| Formula | System | Theory | Remark | Franck–Condon relaxation energy in charge state +2 after a vertical transition from charge state +1 [eV] | Electron–phonon coupling strength (Huang–Rhys factor) in charge state +2, from the geometry of charge state +1 | Effective mode energy in charge state +2, one-dimensional +2/+1 configuration coordinate [meV] | Franck–Condon relaxation energy in charge state +1 after a vertical transition from charge state +2 [eV] | Electron–phonon coupling strength (Huang–Rhys factor) in charge state +1, from the geometry of charge state +2 | Effective mode energy in charge state +1, one-dimensional +2/+1 configuration coordinate [meV] |
|---|---|---|---|---|---|---|---|---|---|
| wurtzite gallium(III) nitride | Si on the N site, N↑ − N↓ equivalent to 1 μB at q = +2 and 2 μB at q = +1, higher-lying local minimum at q = +1 | HISS | it has rearranged away from the named sites; one charge is never the lowest (negative U); the same atoms are lower as another defect; such values missed their lab check | 0.78 | 33 | 20 | 0.99 | 37 | 24 |